DFT results

Calculations on a (100)-oriented sodium iron trifluoride surface (space group Pnma, #62) (8.5 Å slab) with HSE06 yield a surface energy σ of 0.46 J m-2. With r2SCAN, we obtain for the (10-10) surface of NaLuO2 (space group R-3m) (5.7 Å film) a surface energy σ of 2.14 J m-2. With r2SCAN+SOC, we obtain for a (100)-oriented CuIr surface (space group C2/m, #12) (17.1 Å slab) a surface energy σ of 1.92 J m-2. With HISS, we obtain for the (010) surface of Ba2ThAg2Se5 (space group C2/m) (6.5 Å film) (remark: doubtful: it includes the strain energy of another functional's geometry) a surface energy σ of 0.73 J m-2. Calculations on the (100) surface of LaSnSe (space group P4/nmm) (16.7 Å film) with r2SCAN+SOC yield a surface energy σ of 0.90 J m-2. Calculations on a (10$\bar{1}$0)-oriented Zr$_7$Hf$_2$ surface (space group P$\bar{6}$2m, #189) (14.9 Å slab) with HSE12s (remark: doubtful: it includes the strain energy of another functional's geometry) yield a surface energy σ of 1.89 J m-2. Calculations on a (001)-oriented BTO surface (space group P2$_1$/m, #11) (18.9 Å slab) with PBEsol yield a surface energy σ of 0.38 J m-2. Calculations on the (10-10) surface of GdPdTl (space group P-62m) (20.0 Å film) with PBEsol yield a surface energy σ of 1.25 J m-2. With PET-OMAD-S (machine-learned potential), we obtain for a (110)-oriented Sn$_2$CaS$_3$ surface (space group I4/mmm, #139) (11.4 Å slab) a surface energy σ of 0.21 J m-2. Calculations on a (001)-oriented FeTi$_2$ surface (space group I4/mmm, #139) (9.4 Å slab) with PBEsol yield a surface energy σ of 2.00 J m-2. With LDA, we obtain for a (001)-oriented NiZrSi$_2$ surface (space group Cmcm, #63) (9.6 Å slab) (remark: doubtful: it includes the strain energy of another functional's geometry) a surface energy σ of 1.83 J m-2. Calculations on a (110)-oriented CdPb$_2$SSe$_2$ surface (space group I4mm, #107) (11.9 Å slab) with r2SCAN yield a surface energy σ of 0.17 J m-2. With PBEsol, we obtain for the (10-10) surface of TaMo5 (space group P-3m1) (15.5 Å film) a surface energy σ of 3.34 J m-2. Calculations on a (10$\bar{1}$0)-oriented SnNi$_2$Zr surface (space group P6$_3$/mmc, #194) (11.0 Å slab) with HSE06 (remark: doubtful: it includes the strain energy of another functional's geometry) yield a surface energy σ of 2.19 J m-2. Calculations on a (110)-oriented Cu$_4$Si surface (space group I4/m, #87) (7.9 Å slab) with rev-vdW-DF2 (remark: doubtful: it includes the strain energy of another functional's geometry) yield a surface energy σ of 1.80 J m-2. With r2SCAN, we obtain for a (11$\bar{2}$0)-oriented Zn$_2$Rh$_3$Sb surface (space group P$\bar{3}$m1, #164) (4.3 Å slab) a surface energy σ of 1.41 J m-2. Calculations on a (0001)-oriented Sn$_3$Ba surface (space group P6$_3$/mmc, #194) (8.1 Å slab) with PET-OMAD-S (machine-learned potential) yield a surface energy σ of 0.40 J m-2. Calculations on a (100)-oriented CuCoTi$_6$ surface (space group I4/mmm, #139) (4.2 Å slab) with r2SCAN+rVV10 yield a surface energy σ of 2.01 J m-2. With r2SCAN+SOC, we obtain for a (11$\bar{2}$0)-oriented AlCuPt surface (space group P$\bar{3}$m1, #164) (6.4 Å slab) (remark: doubtful: it includes the strain energy of another functional's geometry) a surface energy σ of 1.50 J m-2. Calculations on a (100)-oriented MoTa$_3$ surface (space group Pmma, #51) (11.5 Å slab) with WC (remark: doubtful: it includes the strain energy of another functional's geometry) yield a surface energy σ of 2.73 J m-2. Calculations on a (010)-oriented Ti$_2$HfGeO$_8$ surface (space group Immm, #71) (9.7 Å slab) with LDA+U (remark: doubtful: it includes the strain energy of another functional's geometry) yield a surface energy σ of 1.47 J m-2. Calculations on a (010)-oriented Ga$_2$Sr$_2$Ge surface (space group C2/m, #12) (8.4 Å slab) with r2SCAN yield a surface energy σ of 0.78 J m-2. With PBEsol, we obtain for the (001) surface of WCr2 (space group I4/mmm) (17.6 Å film) a surface energy σ of 3.78 J m-2. With HSE06, we obtain for a (010)-oriented ordered Ge$_{0.5}$Si$_{0.5}$O$_2$ surface (space group Cmmm, #65) (6.1 Å slab) a surface energy σ of 0.86 J m-2.